Calculated properties

Within LAK on r2SCAN geometries, a Ga atom (bonded to 4 O; 3.30 Å from the defect) at an O vacancy (charge 0; the missing O was bonded to 1 In and 2 Ga; nearest metals Ga at 1.3 Å, Ga at 1.8 Å, In at 2.4 Å, Ga at 3.3 Å and Ga at 3.6 Å) in amorphous In-Ga oxide (In:Ga = 1:5) (remark: such values missed their lab check; a learned potential made the glass) is found to have a quadrupole coupling C_Q of ⁷¹Ga of -19.6 MHz.